According to r2SCAN meta-GGA, yttrium fluoroselenide (space group #186) has a calculated band gap of 2.9 eV.